Computed values

r²SCAN predicts that Ir_Si in zircon (ZrSiO4) has a distance from the Ir atom to its nearest neighbour, O (charge -5) of 2.00 Å and a displacement of the Ir atom from the lattice site (charge -5) of 0.97 Å.

r²SCAN gives Ir_Be in wurtzite BeO (remark: this charge state isn't settled) a distance from the Ir atom to its nearest neighbour, O (charge 0) of 2.03 Å and a displacement of the Ir atom from the lattice site (charge 0) of 0.01 Å.

r²SCAN gives Ir_W in monoclinic WO3 (P2_1/c, No. 14) a distance from the Ir atom to its nearest neighbour, O (charge 0) of 1.82 Å, a displacement of the Ir atom from the lattice site (charge 0) of 0.17 Å, a distance from the Ir atom to its nearest neighbour, O (charge -1) of 1.81 Å, a displacement of the Ir atom from the lattice site (charge -1) of 0.18 Å, a distance from the Ir atom to its nearest neighbour, O (charge -3) of 1.93 Å and a displacement of the Ir atom from the lattice site (charge -3) of 0.20 Å.